Simulation summary

Crystal	Symmetry	Case	Functional	Remark	Result	experiment
orthorhombic Hf3W3Zn4	Amm2, no. 38	-	DFT-PBE	-	density of states within about 0.2 eV of the Fermi level 0.926 states/eV per atom	-
monoclinic ordered Hf0.5Zr0.25Ti0.25N	Cm, no. 8	+3% biaxial strain in the (001) plane, other dimensions held	DFT-PBE	-	calculated band gap 0.00 eV	-
monoclinic IrCoGeSi	P21, no. 4	-1% uniaxial strain along [001]	DFT-r2SCAN	doubtful: the average over energy may be far from the value at the Fermi level itself, and can even change the other way	density of states within about 0.2 eV of the Fermi level 0.311 states/eV per atom	-
W2Mo2SeTe7	Pm	+2% biaxial strain in the (001) plane	PBE+D3(BJ)	-	calculated band gap 0.00 eV	-
Hf3ZrN4	Pm-3m	-	DFT-PBEsol	-	volume 11.5 Å³/atom	-
WSSe	-	sheet, +2% biaxial strain in its plane	GFN1-xTB (tight binding)	-	hole mass (harmonic mean over directions) 1.093 m_e; energy relative to the unstrained cell 9.890 meV/atom; mean in-plane stress, positive in tension 2.457 N/m	-
Zn4S2SeTe	P1	P1 order with 50% unlike pairs	PET-OMat-S (machine-learned potential)	-	volume 23.2 Å³/atom	-
GeHfO2S	P4/mmm	-	SevenNet-0 (machine-learned potential)	-	bulk modulus 133 GPa	-
NiZnGa4	C2/m	-2.25% biaxial strain in the (001) plane	LAK	-	calculated band gap 0.00 eV	-
trigonal ordered In0.25Ga0.75Se0.625S0.375	P3m1, no. 156	+1.6% uniaxial strain along [11-20], other dimensions held	HSE06@PBE	-	calculated band gap 1.32 eV	-
rhombohedral dialuminum trisulfide (Al2S3)	R-3c, no. 167	+3% biaxial strain in the (0001) plane, other dimensions held	revPBE	-	calculated smallest direct gap 2.532 eV	unstrained Al2S3 (α, P61): band gap 4.1 eV (300 K)
orthorhombic titanium nickel stannide (TiNiSn)	Amm2, no. 38	-	DFT (LDA)	-	density of states within about 0.4 eV of the Fermi level 0.958 states/eV per atom; spin polarisation near the Fermi level 0.19 %; largest spin moment on one atom 0.239 μB	-